Computed values

* fluorinated monoclinic HfO2(001), with 7.6 bridging F per nm², surface Hf atom (bonded to 4 O and 2 F, and to C of the adsorbate; 1.1 Å below the adsorbate-free surface's top heavy atom) beside intact adsorbed SiMe3(NHSiMe3), coverage 0.95 per nm²: PBEsol ΔSCF on r2SCAN+rVV10 geometries (remark: its lab check passed, but had no case like this; one of several forms of this termination; the surface is metastable, as it has a lower form; less sure, as electrons probably drifted into a level that the hole pulls down; less sure for a transition metal in a compound) core-level Hf 4f7/2 binding-energy shift (relative to the substrate's own line) 0.11 eV
* bare rutile TiO2(110), Hf atom (in C6H18HfN3; bonded to 3 N, and to 3 O of the surface) of reacted Hf(NMe2)4 (split into C6H18HfN3 (on O and Ti) and C2H6N (on Ti)), coverage 0.87 per nm²: r2SCAN ΔSCF on r2SCAN+rVV10 geometries (remark: not checked against measurements; other products may be lower; less sure for a transition metal in a compound) core-level Hf 4f7/2 binding-energy shift (relative to Hf bonded to 4 N in gaseous Hf(NMe2)4) 1.87 eV, initial-state part of the Hf 4f7/2 shift (relative to Hf bonded to 4 N in gaseous Hf(NMe2)4) 2.98 eV, final-state (screening) part of the Hf 4f7/2 shift (relative to Hf bonded to 4 N in gaseous Hf(NMe2)4) -1.11 eV
* Ru(0001) slab with H adatoms in threefold fcc sites at full monolayer coverage, Hf atom (in C8H21HfO4; bonded to 4 O, and to 3 Ru of the surface) of reacted Hf(OEt)4 (turned into C8H21HfO4 (with H from the slab, on Ru)), θ = 0.63 nm⁻²: RPBE ΔSCF on r2SCAN+rVV10 geometries (remark: not checked against measurements; other products may be lower; less sure for a transition metal in a compound) core-level Hf 4f7/2 binding-energy shift (relative to Hf bonded to 4 O in gaseous Hf(OEt)4, after adding the adsorbate-free surface's work function) -0.83 eV
* Mo(110) with one threefold-site O atom per two top-layer Mo atoms (2×1 periodicity), Hf atom (bonded to 10 C and 2 Cl, and to O of the surface) of intact adsorbed HfCp2Cl2, θ = 0.89 nm⁻²: RPBE ΔSCF on r2SCAN+rVV10 geometries (remark: not checked against measurements; less sure for a transition metal in a compound) core-level Hf 4f7/2 binding-energy shift (relative to Hf bonded to 2 Cl and 10 C in gaseous HfCp2Cl2, after adding the adsorbate-free surface's work function) -0.38 eV